Calculated properties

Formula & Symmetry & Theory & Calculated E_gap with SO coupling [eV] \\
\hline
BiP₂O₇ & P2₁/c & HSE06 & 0.00 \\